Simulation summary

Within BEEF-vdW, P2Te2O7 [C2/m] is found to have a hole effective mass (harmonic mean over directions) of 1.276 mₑ.